orthorhombic TaTiMo5Pd (Immm)
functional: MS-B86bl
remark: doubtful: it includes the strain energy of another functional's geometry
energy of formation: -0.01 eV per atom